According to HSE06 on r²SCAN+rVV10 geometries, polar orthorhombic (Pca21) Hf0.5Zr0.5O2 with Zn on 6.25% of the cation sites and W on 6.25% of the cation sites (stress-free, one quasi-random Hf14Zr14Zn2W2O64 cell, lowest unconstrained path found for polarization reversal in 32 formula units) (remark: not checked against measurements) has an energy barrier for polarization reversal of 25.5 meV per formula unit. According to r²SCAN, cation-deficient wurtzite AlN with 2.08% of cation sites vacant to compensate Si on 6.25% of cation sites ((0001) film at +2% biaxial strain, one quasi-random Al44Si3N48 cell, uniform polarization reversal through the layered hexagonal structure) (remark: not checked against measurements) has an energy barrier for polarization reversal of 278.4 meV per formula unit, an energy offset of the reversed-polarization state from the starting state, without dopant migration of -0.3 meV per formula unit and a c-axis spontaneous polarization, half the polarization change on switching of 127.3 μC/cm². At the HSE06 on r²SCAN+rVV10 geometries level, wurtzite ZnO with Li on 25% of the cation sites and Al on 25% of the cation sites (stress-free, one quasi-random Zn24Li12Al12O48 cell, lowest unconstrained path found for polarization reversal in 48 formula units) (remark: not checked against measurements) shows an energy barrier for polarization reversal of 30.3 meV per formula unit. At the LDA level, wurtzite GaN with Li on 4.17% of the cation sites and P on 4.17% of the cation sites (stress-free, one quasi-random Ga44Li2P2N48 cell, lowest unconstrained path found for polarization reversal in 48 formula units) (remark: not checked against measurements) shows an energy barrier for polarization reversal of 116.6 meV per formula unit. According to r²SCAN, wurtzite GaN with Zn on 16.7% of the cation sites and Ge on 16.7% of the cation sites (stress-free, one quasi-random Ga32Zn8Ge8N48 cell, lowest unconstrained path found for polarization reversal in 48 formula units) (remark: not checked against measurements) has an energy barrier for polarization reversal of 103.0 meV per formula unit. At the HSE06 on r²SCAN+rVV10 geometries level, polar orthorhombic (Pca21) HfO2 with Y on 6.25% of the cation sites and compensating vacancies on 1.56% of the O sites ((001) film at -2% biaxial strain, one quasi-random Hf30Y2O63 cell, lowest unconstrained path found for polarization reversal in 32 formula units) (remark: not checked against measurements; the path passes a structure below both polar states) shows an energy barrier for polarization reversal of 31.5 meV per formula unit. According to HSE06 on r²SCAN+rVV10 geometries, Ca-doped polar orthorhombic Hf₀.₂₅Zr₀.₇₅O₂ (Pca2₁) with Ca on 3.12% of cation sites and charge-compensating vacancies on 1.56% of O sites (stress-free, one quasi-random Zr24Hf7CaO63 cell, uniform polarization reversal with the polar and spacer layers swapping roles) (remark: not checked against measurements) has an energy barrier for polarization reversal of 44.7 meV per formula unit. At the r²SCAN level, wurtzite AlN with Ca on 16.7% of the cation sites and Zr on 16.7% of the cation sites ((0001) film at -1% biaxial strain, one quasi-random Al32Ca8Zr8N48 cell, lowest unconstrained path found for polarization reversal in 48 formula units) (remark: not checked against measurements) shows an energy barrier for polarization reversal of 23.6 meV per formula unit. At the LDA level, Ti-doped polar orthorhombic ZrO₂ (Pca2₁) with Ti on 12.5% of cation sites ((001) film at +2% biaxial strain, one quasi-random Zr28Ti4O64 cell, lowest unconstrained path found for polarization reversal in 32 formula units) (remark: not checked against measurements; the path passes a structure below both polar states; its saddle is one of uniform reversal) shows an energy barrier for polarization reversal of 1.6 meV per formula unit. According to r²SCAN+rVV10, polar orthorhombic (Pca21) HfO₂ with Y on 6.25% of the cation sites and Ta on 6.25% of the cation sites ((001) film at 0% biaxial strain, one quasi-random Hf28Y2Ta2O64 cell, uniform polarization reversal with oxygen crossing the cation planes, through Pbcm) (remark: not checked against measurements) has an energy barrier for polarization reversal of 162.6 meV per formula unit, an energy offset of the reversed-polarization state from the starting state, without dopant migration of 0.2 meV per formula unit and a c-axis spontaneous polarization, half the polarization change on switching of 68.1 μC/cm². At the LDA level, Sr-doped polar orthorhombic Hf₀.₇₅Zr₀.₂₅O₂ (Pca2₁) with Sr on 3.12% of cation sites and charge-compensating vacancies on 1.56% of O sites (stress-free, one quasi-random Hf23Zr8SrO63 cell, uniform polarization reversal through the tetragonal structure) (remark: not checked against measurements) shows an energy barrier for polarization reversal of 58.2 meV per formula unit, an energy offset of the reversed-polarization state from the starting state, without dopant migration of 26.9 meV per formula unit and a c-axis spontaneous polarization, half the polarization change on switching of 51.8 μC/cm². According to LDA, Sc-doped polar orthorhombic Hf₀.₇₅Zr₀.₂₅O₂ (Pca2₁) with Sc on 6.25% of cation sites and charge-compensating vacancies on 1.56% of O sites (stress-free, one quasi-random Hf23Zr7Sc2O63 cell, lowest unconstrained path found for polarization reversal in 32 formula units) (remark: not checked against measurements) has an energy barrier for polarization reversal of 48.4 meV per formula unit.